Calculated properties

* the gas-phase dissociative ionization e⁻ + 4-FC6H4NH2 → C6H5FN⁺ (SMILES [NH]c1ccc(F)cc1) + H + 2 e⁻, parent molecule: 4-fluoroaniline: ωB97M-V//ωB97X-D3(BJ) Eth (thermochemical, 0 K) 11.68 eV
* Ru(CO)2 on CsCl-type RuSi(110) terminated by both Ru and Si: r2SCAN+rVV10//rev-vdW-DF2 (remark: the same calculation in rev-vdW-DF2 missed its lab check) ΔE_form (ref. Ru(s), CH4(g), H2O(g), H2(g)) 3.47 eV
* aqueous reaction with reactants HCl and Si(NH2)(NHSiH3)3 and products NH3 and SiCl(NHSiH3)3, pure water as a continuum only, non-dissociated solutes at 1 mol/L: ωB97M-V/C-PCM//B3LYP-D4 (remark: checked against only a few measurements) ΔG of reaction (25 °C) -47.2 kJ mol⁻¹
* a 5-atom Sn cluster on Ru(0001), lowest heaped or upright form: r2SCAN+rVV10 (remark: the program warned about an electronic state) r_min(Sn-Sn) within the cluster 3.06 Å, nearest-neighbor distance to a surface Ru atom 2.63 Å, sum of the Bader charges of the cluster atoms 1.02 e, net spin magnetization of the cluster by Hirshfeld partitioning 0.0 Bohr magnetons, binding energy of the cluster to the surface, relative to the free cluster in the same frozen geometry (positive if bound) 11.98 eV
* m-phase Hf0.5Zr0.5O2 (P21/c) with a cerium content of 6.25% of all cations, zero external stress, random alloy modelled by one Hf15Zr15Ce2O64 SQS: HSE06 on r2SCAN+rVV10 geometries (remark: not checked against measurements) HOMO offset relative to the polar orthorhombic Pca2_1 phase, with levels aligned at the anions 0.00 eV, ΔEC relative to the polar Pca21 phase (aligned at the anions) 0.08 eV
* a shorted capacitor of tetragonal (P4mm) PbZr0.5Ti0.5O3 (001) between SrO-ended SrRuO3(001) electrodes, 17 cation planes thick, ending in (Zr,Ti)O2, ordered alloy, cubic perovskite SrRuO3 strained to fit the film, abrupt single-domain model, at the interface that the polarization points toward: r2SCAN+rVV10 (remark: not checked against measurements) Ti(film)–Sr(electrode) contacts per unit interface area 12.6 per nm², shortest Ti(film)–Sr(electrode) distance 3.59 Å, average Ti–Sr contact length (Ti in the film, Sr in the electrode) 3.59 Å, Zr(film)–Sr(electrode) contacts per unit interface area 12.6 per nm², shortest Zr(film)–Sr(electrode) distance 3.64 Å, average Zr–Sr contact length (Zr in the film, Sr in the electrode) 3.64 Å
* amorphous InGaZnO4, In atom (bonded to 6 O; to 5 O without the defect; 2.84 Å from the defect) at interstitial H (charge -1; as a hydroxyl; nearest metals Ga at 2.4 Å, Ga at 2.5 Å, Ga at 2.7 Å, In at 2.8 Å and Ga at 2.9 Å): LAK on r2SCAN geometries (remark: such values missed their lab check, which had only other elements; a learned potential made the glass; it may ionize in a larger cell; metals trap two of the electrons, and in HSE06 such forms are almost never as stable as charge +1) C_Q(¹¹⁵In) -199 MHz
* HfO2 [Pca21], Al on Hf's site next to Si on Hf's site, charge -3, C1 symmetry, local vibrational mode: the highest of 2, mainly a stretch of O-Si: r2SCAN (remark: its lab check passed, but had no case like this) ²⁸Si→³⁰Si isotope shift of the harmonic frequency for the defect's Si atom -4.9 1/cm, harmonic isotopic shift on replacing ¹⁶O with ¹⁸O at a site 1.68 Å from the defect's Si -26.1 1/cm